Calculated properties

RPBE ΔSCF on r2SCAN+rVV10 geometries run on bare Cu(111), surface Cu atom (bonded to 8 Cu, and to C and Al of the adsorbate; 0.1 Å above the adsorbate-free surface's top heavy atom) beside the adsorbed product of the step AlMe* → Al* + Me* (earlier: AlMe3 monomer dissociates at its bond to Me, then the fragment gives Me to the face), coverage 1.14 per nm² (remark: its lab check passed, but had no case like this; the product may have lower forms) finished: Cu 2p3/2 binding energy (referenced to the Fermi level, calibrated to one measured line) = 932.79 eV, Cu 2p3/2 binding energy shift relative to the substrate peak = -0.02 eV